DFT results

| Compound | Space group | Functional | Result |
|---|---|---|---|
| Ce2HS2F | P-6m2 | r2SCAN meta-GGA | CBM effective mass 2.70 m0 |
| Sc4InBiO | Cmcm, No. 63 | r2SCAN meta-GGA | magnetic moment at the In site -0.04 Bohr magnetons; magnetic moment at the Bi site -0.04 Bohr magnetons |